* Cd<sub>6</sub>Se<sub>5</sub>Te (Pmm2): HSE06 calculated maximum bandgap in the neighbourhood of the Fermi energy 1.211 eV, calculated HOMO-LUMO energy gap ΔE<sub>HL</sub> 1.211 eV
* MgCd<sub>2</sub>ZnO<sub>4</sub> (P2/m), V<sub>O</sub><sup>0</sup> center (next to 3 Cd, 1 Mg and 2 Zn), 32-atom supercell, referenced to the pure elements: N12 (remark: doubtful: it includes the strain energy of another functional's geometry) ΔE<sub>f</sub> 2.97 eV
* CoNi<sub>3</sub>Cu<sub>10</sub> (C2): GGA-PBEsol heat of formation 0.06 eV/atom
* thenardite-type cadmium orthosilicate, (001)-oriented surface, film 14.8 angstroms in thickness: GGA-PBEsol specific surface energy 0.86 J/m^2
* VW<sub>3</sub>Co<sub>4</sub>Ge<sub>4</sub> (Pm): BLYP calculated E<sub>g</sub> 0.00 eV
* YCuO<sub>3</sub> (Pbcm): GGA-PBEsol mean atomic volume 11.9 Å^3/atom
* Be<sub>2</sub>SnSiAs<sub>4</sub> (I-4): GAM (remark: doubtful: it includes the strain energy of another functional's geometry) heat of formation 0.14 eV/atom
* Sc<sub>2</sub>MnS<sub>4</sub> (C2/m), Fe<sub>Mn</sub> center, 1-in-4 replacement: GGA-PBEsol calculated HOMO-LUMO energy gap ΔE<sub>HL</sub> 0.000 eV
* ZrTaCSn (P-3m1): r²SCAN mean atomic volume 16.8 Å^3/atom
* MgV<sub>2</sub>O<sub>5</sub> (Cmcm): GGA-PBEsol largest on-site spin moment 0.739 μ_B
* WTi2VC4, (11-20) film, about 8 Å thick, with Nb for the outermost Ti: r²SCAN calculated E<sub>g</sub> 0.00 eV
* ordered Ta<sub>0.5</sub>Nb<sub>0.5</sub>Zn<sub>3</sub> (P4/mmm): GGA-PBEsol mean atomic volume 14.5 Å^3/atom